The adsorbed product of the step O-H* + SiMe3(NMe2) → O-SiMe3* + HNMe2 on dried amorphous SiO2, with strained, exposed Si and 1.4 free OH per nm² (coverage 0.69 per nm²) was studied in r2SCAN on r2SCAN+rVV10 geometries (remark: one small patch, and a learned potential made the glass; the surface is metastable, as it has a lower form; the product may have lower forms), where its change in the vacuum energy level from the adsorbate-free to the adsorbate-covered surface equals -0.22 eV.